Computed values

crystal & space group & case & method & result & experiment \\
\hline
RuZr₂O₆ & P2₁/c & - & DFT-r2SCAN & density ρ 6.09 g/cm3; signed distance to the hull of all other phases (positive above) 143 meV atom⁻¹; E_coh per atom 6.61 eV/atom & - \\
V₇ZnO₁₂ & P1 & - & r²SCAN+U & density ρ 5.18 g/cm3; signed distance to the hull of all other phases (positive above) 78 meV atom⁻¹ & - \\
NiS & P3̄m1 & without spin polarization & r²SCAN+rVV10 & density ρ 4.70 g/cm3; E_coh per atom 4.38 eV/atom; electronic DOS g(EF) 0.831 per eV per atom & NiS (millerite, R3m): density = 5.4 g/cm³ (specific gravity of mineral), cohesive energy = 4.12 eV per atom \\
La₃O₄ & Pnma & - & DFT-r2SCAN & density ρ 6.90 g/cm3; signed distance to the hull of all other phases (positive above) 63 meV atom⁻¹; E_coh per atom 6.75 eV/atom & - \\
Ni₃P₄ & Pmn2₁ & without spin polarization & r²SCAN+rVV10 & density ρ 5.51 g/cm3; E_coh per atom 4.53 eV/atom; electronic DOS g(EF) 0.446 per eV per atom & - \\
Nb₈Cr₂O₇ & I4/mmm & - & DFT-r2SCAN & density ρ 7.51 g/cm3; signed distance to the hull of all other phases (positive above) 17 meV atom⁻¹; E_coh per atom 6.42 eV/atom; electronic DOS g(EF) 0.26 per eV per atom & - \\
PdCu₂GeO₅ & P2/m & - & DFT-r2SCAN & density ρ 6.72 g/cm3; signed distance to the hull of all other phases (positive above) 121 meV atom⁻¹; E_coh per atom 4.30 eV/atom; electronic DOS g(EF) 0.19 per eV per atom & - \\
PbMnO3 & R-3c & - & r²SCAN+U+rVV10 & density ρ 9.00 g/cm3; electronic DOS g(EF) 0.306 per eV per atom & - \\
KBa2Nb2MoO9 & P-3m1 & - & DFT-r2SCAN & density ρ 6.10 g/cm3; signed distance to the hull of all other phases (positive above) -8 meV atom⁻¹; E_coh per atom 6.15 eV/atom & - \\
Nb₂SnO₇ & C2/c & - & DFT-r2SCAN & density ρ 5.72 g/cm3; signed distance to the hull of all other phases (positive above) 4 meV atom⁻¹; E_coh per atom 6.18 eV/atom & - \\
Ga₂SiS₅ & I222 & - & r²SCAN+rVV10 & density ρ 3.23 g/cm3; signed distance to the hull of all other phases (positive above) 14 meV atom⁻¹; E_coh per atom 4.06 eV/atom & - \\
TiAlScSrO₆ & Pc & - & DFT-r2SCAN & density ρ 4.75 g/cm3; E_coh per atom 6.52 eV/atom & - \\
CoPd2ZrO6 & C2/m & - & r²SCAN+U & density ρ 6.66 g/cm3; signed distance to the hull of all other phases (positive above) 71 meV atom⁻¹; electronic DOS g(EF) 0.11 per eV per atom & - \\
SrLa2MnO6 & P21/m & - & r²SCAN+U & density ρ 6.31 g/cm3; signed distance to the hull of all other phases (positive above) 41 meV atom⁻¹ & - \\
ZrAl₂NiN₄ & R3m & - & DFT-r2SCAN & density ρ 5.02 g/cm3; signed distance to the hull of all other phases (positive above) 232 meV atom⁻¹; E_coh per atom 5.70 eV/atom & - \\
TaZr₂BC₂ & Cmcm & - & DFT-r2SCAN & density ρ 8.78 g/cm3; E_coh per atom 7.70 eV/atom; electronic DOS g(EF) 0.274 per eV per atom & - \\
GaNi₃P₃ & Imm2 & - & r²SCAN+rVV10 & density ρ 5.35 g/cm3; signed distance to the hull of all other phases (positive above) 57 meV atom⁻¹; E_coh per atom 4.52 eV/atom; electronic DOS g(EF) 0.47 per eV per atom & - \\
Al₆Fe₃MoSi₂ & P4/nmm & - & DFT-PBEsol & density ρ 5.22 g/cm3; signed distance to the hull of all other phases (positive above) 46 meV atom⁻¹; electronic DOS g(EF) 0.29 per eV per atom & - \\
CaMgO2 & Fd-3m & - & DFT-r2SCAN & density ρ 3.48 g/cm3; signed distance to the hull of all other phases (positive above) 93 meV atom⁻¹; E_coh per atom 5.37 eV/atom & - \\
WNbInN₄ & P4₁22 & - & DFT-r2SCAN & density ρ 8.60 g/cm3; signed distance to the hull of all other phases (positive above) 116 meV atom⁻¹; E_coh per atom 5.66 eV/atom; electronic DOS g(EF) 0.40 per eV per atom & - \\
La2Fe2GaGe3 & P1 & - & DFT-r2SCAN & density ρ 6.95 g/cm3; signed distance to the hull of all other phases (positive above) 43 meV atom⁻¹; E_coh per atom 4.54 eV/atom; electronic DOS g(EF) 0.38 per eV per atom & - \\
Pt₄Zr₃Sb₄ & I4̄2m & - & DFT-r2SCAN & density ρ 10.02 g/cm3; signed distance to the hull of all other phases (positive above) -111 meV atom⁻¹; E_coh per atom 5.55 eV/atom & - \\
BaC₈ & Cmmm & without spin polarization & DFT-r2SCAN & density ρ 3.47 g/cm3; E_coh per atom 7.09 eV/atom; electronic DOS g(EF) 0.199 per eV per atom & - \\
Ni₂Sr₂KO₆ & I4/mmm & - & r²SCAN+U & density ρ 4.74 g/cm3; signed distance to the hull of all other phases (positive above) 129 meV atom⁻¹; electronic DOS g(EF) 0.43 per eV per atom & - \\